Sc5GeS4 in I4/m, #87, (001) surface plane, 10.4 Å thick layer
functional: optB86b-vdW
work function φ: 3.34 eV

Zr2ZnAl in I4/mmm, (100) surface, 8.6 Å film
functional: DFT-PBEsol
work function φ: 3.80 eV

Ti2FeAl3 in P6_3/mmc, #194, (10-10) surface plane, 8.7 Å thick layer
functional: DFT-PBEsol
work function φ: 4.00 eV

La3Cu in Imm2, (100) surface, 5.4 Å film
functional: BEEF-vdW
work function φ: 3.18 eV

SrNi4Ga2 in I4/mcm, #140, (101) surface plane, 10.5 Å thick layer
functional: DFT-r2SCAN
work function φ: 3.37 eV

SnSi3CGe3 in R3m, #160, (11-20) surface plane, 7.6 Å thick layer
functional: DFT-PBEsol
work function φ: 4.69 eV

Ni5Ga2Sb in I4/mmm, (100) surface, 3.7 Å film
functional: r²SCAN+rVV10
work function φ: 4.57 eV

BaGa2Ge2 in P-3m1, #164, (10-11) surface plane, 10.0 Å thick layer
functional: DFT-PBEsol
remark: doubtful
work function φ: 3.46 eV

RuCuAl4 in P4/mmm, (101) surface, 13.4 Å film
functional: DFT-PBEsol
work function φ: 4.33 eV

Zr2NiSi2 in C2/m, #12, (010) surface plane, 5.8 Å thick layer
functional: EV93
work function φ: 3.64 eV

Hf4SbAsP2 in P-6m2, #187, (11-20) surface plane, 9.3 Å thick layer
functional: r²SCAN+SOC
work function φ: 4.02 eV

Zr4AlC2Sb in P-6m2, #187, (11-20) surface plane, 6.7 Å thick layer
functional: DFT (LDA)
work function φ: 3.67 eV

CaMgAuIn, (110) film, roughly 12 angstroms thick, using the ordered phase's crystallographic axes
functional: DFT-r2SCAN
work function φ: 3.90 eV

Ni4AgAl5 in P4/mmm, #123, (110) surface plane, 8.1 Å thick layer
functional: r²SCAN+rVV10
work function φ: 4.78 eV

Co8Al in I4/mmm, #139, (101) surface plane, 9.4 Å thick layer
functional: DFT-HSE06
work function φ: 4.07 eV

Ba3Sr2Ca in Cmmm, #65, (100) surface plane, 16.6 Å thick layer
functional: DFT-PBEsol
work function φ: 2.50 eV

Sr3In4Ge2 in C2/m, #12, (010) surface plane, 9.2 Å thick layer
functional: DFT-r2SCAN
work function φ: 3.75 eV

PtPdTe3S in P3m1, #156, sheet, thickness 1 layer
functional: rVV10
remark: doubtful
work function φ: 4.49 eV

CaCo2P2 in P4/nmm, #129, (100) surface plane, 7.7 Å thick layer
functional: HISS
work function φ: 4.00 eV

LaNi2SnP, (100) film, about 11 Å thick (on the ordered crystal's own axes)
functional: DFT-HSE06
work function φ: 3.79 eV

Ag8Al in I4/mmm, (001) surface, 4.1 Å film
functional: HISS
remark: doubtful
work function φ: 4.24 eV

Ag7Cu2 in P-1, #2, (100) surface plane, 14.4 Å thick layer
functional: DFT-r2SCAN
remark: doubtful: a label or description may not fit the structure that was computed
work function φ: 4.12 eV

TiNi2Al5 in I4/mmm, #139, (100) surface plane, 9.8 Å thick layer
functional: HSE12s
work function φ: 4.52 eV

HfZrNbS6, sheet
functional: DFT (LDA)
work function φ: 5.69 eV